We ran a mean-field microkinetic model on r2SCAN+rVV10//rev-vdW-DF2 (worse than guessing on published processes) on thermal ALD of Ru films on a Ru(0001) substrate by alternating pulses of Ru(η4-C4H6)(η6-C6H5Et) and HCOOH (doses: 10 Pa for 2 s then 100 Pa for 10 s, with 5 s purges, PhEt: ethylbenzene) (remark: this model missed its lab check; the precursor already loosens a ligand as it lands; the model has no sink for the precursor's carbon, so any that stays limits growth; no growth of Ru, with solid C favoured; that may be false, as this functional puts deposition too far uphill; not yet steady) and found that its net Ru growth per cycle at 100 °C is 0.00 atoms/nm².
When thermal ALD of RuSi on Ru/Si-terminated CsCl-type RuSi(110) from [RuCl2(CO)3]2, then SiH3CH3 (doses: 10 Pa for 2 s then 100 Pa for 10 s, with 5 s purges) is calculated with a mean-field microkinetic model on r2SCAN+rVV10//rev-vdW-DF2 (worse than guessing on published processes) (remark: this model missed its lab check; growth from the precursor alone may be false; the model has no sink for the precursor's carbon, so any that stays limits growth; saturation is unsure, as dense layers rebuild the surface; self-limited growth, off the film's composition, with solid C favoured), the net Ru growth per cycle at 200 °C is 11 atoms/nm², the net Si growth per cycle at 200 °C is 1.4 atoms/nm², the net Ru growth per cycle at 300 °C is 8.6 atoms/nm² and the net Si growth per cycle at 300 °C is 3.6 atoms/nm².